Calculated properties

Calculations on the decomposition of the SiBr adsorbate to Br and Si adatoms on tungsten (110) with rev-vdW-DF2 (remark: this method missed its lab check; the saddle is mainly another motion than the bond's breaking) yield an activation energy (E<sub>a</sub>) relative to the adsorbed reactant state of 0.28 eV.
Calculations on the gas-phase reaction HfCpCl3 + cyclo[OSiH2OSiH2OSiH2] → Hf(OSiH2OSiH2OSiH2(cyclo[CHCHCHCHCH]))Cl3 (second reactant: a molecular model of a siloxane ring of three Si; surface modeled: silica) with PBE0-D3(BJ)//ωB97X-D3(BJ) (remark: not checked against measurements; the new group bends back onto the metal, which a surface may not allow) yield a molar reaction enthalpy Δ<sub>r</sub>H at T = 298 K of 49.3 kJ mol⁻¹.
With RPBE//rev-vdW-DF2, we obtain for the surface reaction MoO<sub>2</sub>F_ads → MoO<sub>2</sub>_ads + F_ads on Mo(110) with 10.7 × 10¹⁴ cm⁻² of preadsorbed O (in-plane cell area 1.12 nm²) (remark: this method puts whole depositions too far uphill; the layer rearranges into a higher form than its reference, and a lower one may exist; the layer has a lower arrangement that the search missed) a ΔE<sub>r</sub> (each adsorbed species calculated separately) of 1.03 eV.
Calculations on the (112) facet of tetragonal MoSi<sub>2</sub>, Si-terminated, with adsorbed (CH<sub>3</sub>)<sub>3</sub>CN (in-plane cell area 1.65 nm²) with RPBE//rev-vdW-DF2 (remark: not checked against measurements; the surface itself rearranges; at best metastable in rev-vdW-DF2; a forced packing, past saturation) yield an E<sub>f</sub>/adsorbate (mean) at 4.8 per nm², gas references CH<sub>4</sub>, NH<sub>3</sub> and H<sub>2</sub> of 5.28 eV.
Calculations on SiCl3CH3 adsorbed on Si-terminated TiSi(210) (axes b < c < a) with rev-vdW-DF2 (remark: this method missed its lab check on binding energies) yield a harmonic Gibbs free energy of adsorption at 10 Pa and 200 °C of 0.60 eV, a harmonic Gibbs free energy of adsorption at 10 Pa and 300 °C of 0.84 eV and a harmonic Gibbs free energy of adsorption at 10 Pa and 400 °C of 1.08 eV.
With r²SCAN+rVV10//rev-vdW-DF2, we obtain for c-C(CHC)CHCHCHCH/Ru(0001) (remark: the same calculation in rev-vdW-DF2 missed its lab check) an energy of formation from CH<sub>4</sub>(g) and H<sub>2</sub>(g) of 6.29 eV.
Calculations on CH<sub>3</sub>N(CH<sub>2</sub>)NH<sub>2</sub> on the (111) surface of rhodium with rev-vdW-DF2 yield a q<sub>Bader</sub>(ads) of 0.06 e, a work function change upon adsorption at one adsorbate per 1.01 nm² of -1.51 eV and an ω<sub>max</sub> of the adsorbate (harmonic) of 3326 cm⁻¹.
With rev-vdW-DF2, we obtain for the band of the bend of OH bonded to Si (the lower in wavenumber of 2 such; 2 modes per cell) at the reacting site after the step Hf-O-H* + HfCl4 → Hf-O-HfCl3* + HCl (earlier: HfCl4 binds at O-H and loses Cl as HCl, then H2O replaces the grafted group's Cl with OH, releasing HCl (three times)) on α-cristobalite SiO<sub>2</sub>(101) slab bearing 4.9 single silanols (≡Si-OH) per square nanometer of surface (in-plane cell area of 1.6 nm²) (remark: not checked against measurements; the product may have lower forms; less sure, as it couples to atoms that were held) an I<sub>IR</sub> per cell (E ⊥ surface) of 73 km/mol.
With ωB97M-V/C-PCM//B3LYP-D4, we obtain for the Si etch reaction in which HF<sub>2</sub>⁻(aq) accompanied by NH<sub>4</sub>⁺(aq) cleaves the Si-Si bond of the model cluster Si(OH)<sub>3</sub>-SiH<sub>3</sub> (3 additional explicit water molecules, 1 M preassociated etchant, associative pathway) (remark: this method missed its lab check) a G(Int3) − G(separated reactants) at 25 °C (Int3: bond cleaved, new group on the centre) of 53.0 kJ mol⁻¹, a G(TS4) − G(separated reactants) at 25 °C (TS4 involving 2 H transfers) of 70.7 kJ mol⁻¹ and a Gibbs free energy of the product complex relative to the separated reactants at 25 °C of -114.2 kJ mol⁻¹.
With HSE06 on r²SCAN geometries, we obtain for a Ga atom (bonded to 4 O; 3.49 Å from the defect) at an O vacancy holding two H (charge +2; as one H on metal and a hydroxyl; the missing O was bonded to 2 In, 1 Ga and 1 Zn; nearest metals In at 2.1 Å, Zn at 2.2 Å, In at 2.2 Å, Ga at 2.4 Å and Ga at 3.7 Å) in a-InGaZnO (In:Ga:Zn = 10:1:1) (remark: such values missed their lab check; a learned potential made the glass) a nuclear quadrupole coupling constant C_Q of ⁷¹Ga of -14.0 MHz.
With r2SCAN, we obtain for a defect pair of a N interstitial and an O interstitial (N<sub>i</sub>–O<sub>i</sub>) in diamond cubic elemental silicon (charge +1, Cs symmetry, local vibrational mode: the 4th highest of 6) a change in harmonic vibrational frequency upon ¹⁸O labeling of the ¹⁶O atom of the defect of -3.2 cm⁻¹ and a harmonic frequency shift on substituting ³⁰Si for ²⁸Si at a neighboring site 1.74 Å from the defect N atom of -10.3 cm⁻¹.
With r²SCAN+rVV10, we obtain for the etch step (*Ge)2(*GeH)Si(OH) + H2O(g) + H2O(g) → (*Ge)(*GeH)Si(OH)2 + *GeH + H2O(g) (H2O breaking the Si-Ge back bond, with a second H2O as the proton's relay) on H/Si<sub>0.5</sub>Ge<sub>0.5</sub>(100)-(2×1) at a coverage of one H on each dimer atom (Si center, neighbors before reaction O (1.66 Å), Ge (2.39 Å), Ge (2.39 Å) and Ge (2.46 Å), scission of the 2.39 Å bond, 1.22 nm² cell) (remark: one random arrangement of the alloy) a ΔZPE‡ (relative to the adsorbed state) of -0.14 eV, a zero-point energy correction to the TS energy with respect to the isolated reactants of 0.06 eV, a ZPVE correction to ΔE<sub>coads</sub> of the two molecules in the pre-reaction state of 0.20 eV and a zero-point correction ΔE<sub>ZPE</sub> to the energy of reaction from isolated reactants to isolated products of 0.01 eV.
With r2SCAN, we obtain for an O atom (bonded to 2 In, 1 Ga and 1 Zn; to 1 In, 1 Ga and 1 Zn without the defect; 3.98 Å from the defect) at an O vacancy holding one H (charge +1; as H on metal; the missing O was bonded to 1 In, 1 Ga and 2 Zn; nearest metals Ga at 1.9 Å, In at 2.3 Å, Zn at 2.6 Å, Zn at 3.1 Å and In at 3.6 Å) in a-InGaZnO<sub>4</sub> (remark: not checked against measurements; a learned potential made the glass; includes a lasting rearrangement of the glass; without the cell's charged background, about 0.2 eV higher per unit of positive charge; with the core hole its sign may differ) an initial-state O 1s core-level binding energy shift relative to the O average in the defect-free film of -0.24 eV and an O 1s BE shift (initial state only, same atom, defective minus pristine) of 0.34 eV.
With HSE06 ΔSCF on r²SCAN geometries, we obtain for substitutional Pd on the Hf site (Pd<sub>Hf</sub>) in monoclinic hafnium dioxide (charge 0, atom: Pd with 6 O at 1.96 to 2.16 Å, part of the defect) (remark: such values missed their lab check, which had only other elements) a Pd 3d core-level shift with respect to Pd_Hf in the -2 charge state of 3.50 eV.
Calculations on an In atom (bonded to 6 O at 2.10 to 2.64 Å) in a-InGaZnO (In:Ga:Zn = 1:2:1) (pristine, quenched model 4) with LAK on r²SCAN geometries (remark: such values missed their lab check, which had only other elements; a learned potential made the glass; the sign means little, as η is near 1) yield a C_Q(¹¹⁵In) of -187 MHz.
With RPBE//rev-vdW-DF2, we obtain for CH<sub>3</sub>NH<sub>2</sub>* dissociation to CH<sub>3</sub>NH* + H* over Si-terminated HfSi(210) (lattice constants b < c < a) an activation energy (E<sub>a</sub>) relative to the adsorbed reactant state of 1.23 eV and a transition-state energy relative to the gas-phase reactant of 0.32 eV.
Calculations on a missing Hf atom (v<sub>Hf</sub>) in hafnon (hafnium orthosilicate) (charge +2, spin 1, about C2 symmetry, nucleus: O with 1 Si at 1.60 Å and 2 Hf at 2.14 to 2.29 Å, 2.78 Å from the atom with the most spin, mean of 2 alike) with r²SCAN on HSE06 geometries (remark: the state is in doubt; in a test radical the isotropic part was over 25% off the all-electron value) yield an isotropic part of the ¹⁷O hyperfine tensor of -1.59 MHz and an anisotropic ¹⁷O hyperfine coupling constant b (A∥ = a + 2b) of -3.10 MHz.
Calculations on a missing Al atom (v<sub>Al</sub>) in α-aluminium oxide in R-3c, no. 167 (charge 0, spin 3/2, about C3 symmetry, nucleus: Al with 6 O at 1.86 to 1.97 Å, 3.0 Å from the atom with the most spin, mean of 3 alike) with HSE06 (remark: the ground state is unsure; the isotropic part lacks core polarization) yield an isotropic hyperfine parameter a for ²⁷Al of -1.06 MHz and a ²⁷Al anisotropic hyperfine constant b (A∥ = a + 2b) of 0.29 MHz.
Calculations on gaseous Ge(NEtMe)2 with PBE0-D3(BJ) yield a central-atom-to-ligand Ge-N distance of 1.842 Å, a central Ge atomic charge from intrinsic atomic orbitals of 0.52 e and a q(Ge) of the central atom from Bader analysis of 1.05 e.
Calculations on the saddle point of the gas-phase WCl<sub>5</sub> + HOSiH<sub>2</sub>OSiH<sub>2</sub>OH → W(OSiH<sub>2</sub>OSiH<sub>2</sub>OH)Cl<sub>4</sub> + HCl reaction (doublet path; path: proton relay through the neighboring OH; second reactant: a molecular model of a pair of neighbouring silanols; surface modeled: silica) with ωB97X-D3(BJ) yield a W-Cl distance (breaking bond) of 2.46 Å, a Mayer bond index of the breaking W···Cl bond of 0.69, a H-O distance (shorter breaking bond) of 1.04 Å, a H-O Mayer bond order (shorter breaking bond) of 0.73, a H-O distance (longer breaking bond) of 1.69 Å and a H-O Mayer bond order (longer breaking bond) of 0.10.
With HSE06 ΔSCF on r²SCAN geometries, we obtain for a Ga atom (with a share of the trapped electrons; neighbours O at 1.82, 1.92 and 1.96 Å; nearest metal Zn at 2.43 Å; 1.38 Å from the defect) at an O vacancy (charge 0; the missing O was bonded to 2 Ga and 1 Zn; nearest metals Ga at 1.4 Å, Zn at 1.8 Å, Ga at 2.1 Å, Ga at 3.3 Å and Zn at 3.3 Å) in amorphous Ga-Zn oxide (Ga:Zn = 1:1) (remark: not checked against measurements; a learned potential made the glass) a Ga 2p chemical shift in binding energy, referenced to the average of all Ga sites in the defect-free film of -0.41 eV.
With r²SCAN ΔSCF on r²SCAN+rVV10 geometries, we obtain for a C atom (in C6H17N2OZr; bonded to 3 H and N; one of 2 alike) of the adsorbed product of the step O-Zr(NEtMe)3* + H2O → O-Zr(NEtMe)2(OH)* + HNEtMe (earlier: Zr(NEtMe)4 binds at O-H and loses NEtMe as HNEtMe) on hydroxylated m-ZrO<sub>2</sub>(-111) at a bridging OH coverage of 4.5 nm⁻² (coverage 0.75 × 10¹⁴ cm⁻²) (remark: its lab check passed, but had no case like this; the product may have lower forms) a C 1s BE (vs. E<sub>vac</sub> of the adsorbate-free surface, one-point calibration to experiment) of 290.16 eV.
With rev-vdW-DF2//r²SCAN+rVV10, we obtain for MeSO3H adsorbed on amorphous Si3N4 with 4.3 NH2 and 4.3 NH per nm² (coverage 0.86 per nm², reacted: split into CH3SO3 (on Si) and H (on N), 1 O-H bond opened) (remark: not checked against measurements; one small patch, and a learned potential made the glass; the surface is metastable, as it has a lower form; other products may be lower) a ΔE<sub>ads</sub>, reactive, from the gas phase (exothermic < 0) of -1.86 eV.
With r²SCAN + transition-state theory with a kT/h prefactor, we obtain for a Ga dangling bond (backed by three N) near the interface of Si3N4 on the polar faces of Al0.25Ga0.75N (0.6 Å into the Al0.25Ga0.75N from interface 1, the metal face, (0001), of Al0.25Ga0.75N against Si3N4, total charge 0, reaction: Ga• + H2O → Ga-OH + H) (remark: one path at one site in one model; the bonds that change differ from those named; a higher saddle may be missing; the products have a lower arrangement; not checked against measurements) a base-10 logarithm of the reverse rate constant (s⁻¹) including zero-point energy at 125 °C of 3.2 and a base-10 logarithm of the reverse rate constant (s⁻¹) including zero-point energy at 400 °C of 7.4.
With ωB97M-V/SMD//B3LYP-D4, we obtain for the aqueous cleavage of the Si-O bond of Si(OH)2-O in the ring Si(OH)2O(Si(OH)2O) (a cluster model of strained SiO2) by H3PO4 (plus 3 explicit H2O, etchant conc. 1 M, proceeding associatively) (remark: this method missed its lab check; in ωB97M-V/SMD it lies below a neighboring minimum, so is no barrier from that side; a structure keeps a stray imaginary mode) an activation free energy from the separated reactants to the first transition state (Si–O bond formation) at 25 °C of 19.1 kJ mol⁻¹.
With r2SCAN, we obtain for an O atom (bonded to 3 In and 1 Zn; 3.83 Å from the defect) at interstitial H (charge +1; as a hydroxyl; nearest metals Zn at 2.3 Å, Zn at 2.6 Å, In at 2.6 Å, In at 2.6 Å and Ga at 2.8 Å) in a-InGaZnO (In:Ga:Zn = 5:1:3) (remark: such values missed their lab check; a learned potential made the glass) an oxygen-17 quadrupolar coupling C_Q of -2.26 MHz and a η<sub>Q</sub> of 0.53.
Calculations on the krypton–ruthenium neutral-atom pair in isolation (lowest electronic state found, relative to the separated-atom limit) with scalar-relativistic Hartree-Fock (remark: not checked against measurements) yield a pair interaction energy at an interatomic distance of 0.8 Å of 483.1 eV, a pair interaction energy at an interatomic distance of 0.9 Å of 307.0 eV, a pair interaction energy at an interatomic distance of 1 Å of 195.4 eV, a pair interaction energy at an interatomic distance of 1.1 Å of 125.9 eV, a pair interaction energy at an interatomic distance of 1.2 Å of 82.41 eV and a pair interaction energy at an interatomic distance of 1.3 Å of 55.04 eV.
Calculations on the gas-phase dissociative ionization e⁻ + HfF4(PMe3) → HfF4⁺ + PMe3 + 2 e⁻ with r²SCAN-D4//ωB97X-D3(BJ) (remark: not checked against measurements) yield an E<sub>th</sub> (thermochemical, 0 K) of 14.65 eV.
With a collision-limit estimate on ωB97M(2)//PBE0-D3(BJ), we obtain for the gas-phase reaction NbF4(NHMe) → NbF4 + NHMe (remark: not checked against measurements) an upper-bound log10 k(p→∞) at 200 °C, with k in s⁻¹ of -17.3, an upper-bound log10 k(p→∞) at 300 °C, with k in s⁻¹ of -10.9 and an upper-bound log10 k(p→∞) at 400 °C, with k in s⁻¹ of -6.5.
With HSE06, we obtain for a defect pair of substitutional Ga on the Si site and a missing C atom (Ga<sub>Si</sub>–v<sub>C</sub>) in 4H-carborundum (on the hexagonal site of Si and the quasi-cubic site of C, magnetic moment 1 μB at charge 0 and 0 μB at charge -1, metastable configuration at charge 0) an acceptor level (-/0) above E<sub>v</sub> of 2.45 eV and an acceptor level (-/0) below E<sub>c</sub> of 0.69 eV.
With detailed balance with unit sticking on optB88-vdW//rev-vdW-DF2, we obtain for AlI<sub>3</sub> on the mixed aluminum/iridium-terminated IrAl (110) surface (remark: the same calculation in rev-vdW-DF2 missed its lab check on binding energies) a log10 k<sub>des</sub> (s⁻¹) at 200 °C of -15.7, a log10 k<sub>des</sub> (s⁻¹) at 300 °C of -10.0 and a log10 k<sub>des</sub> (s⁻¹) at 400 °C of -6.0.
Calculations on (Zn, Si)-codoped w-AlN with Zn on 8.33% and Si on 8.33% of cation sites (cell and ions relaxed to zero stress, one Al<sub>40</sub>Zn<sub>4</sub>Si<sub>4</sub>N<sub>48</sub> SQS cell, single ferroelectric domain) with PBEsol (remark: the same calculation in r2SCAN+rVV10 missed its lab check) yield a d<sub>33</sub> of 5.7 pm/V, a d<sub>31</sub> of -2.4 pm/V, a d<sub>15</sub> of -3.2 pm/V and a clamped-film piezoelectric coefficient d33,f along c of 4.20 pm/V.